Computed values

DD-PBE0 on HSE06 geometries predicts that the V_Ge-P_Ge complex in α-germanium (at the measured lattice, charge -2, spin 1/2, about Cs symmetry, nucleus: Ge with 4 Ge at 2.46 to 2.51 Å, 4.43 Å from the atom with the most spin, mean of 2 alike) (remark: probably depends on the cell's size; sensitive to the k-mesh; the isotropic part lacks core polarization) has an isotropic ⁷³Ge hyperfine coupling a of -6.54 MHz and an axial ⁷³Ge hyperfine coupling b (A∥ = a + 2b) of -0.86 MHz.
hybrid DFT (HSE06) predicts that a Cd_Ge center in rutile germanium dioxide (charge -1, spin 1/2, about D2h symmetry, nucleus: Ge with 6 O at 1.85 to 1.91 Å, 3.45 Å from the atom with the most spin, mean of 4 alike) (remark: the isotropic part lacks core polarization) has an isotropic ⁷³Ge hyperfine coupling a of 3.99 MHz and an axial ⁷³Ge hyperfine coupling b (A∥ = a + 2b) of -0.13 MHz.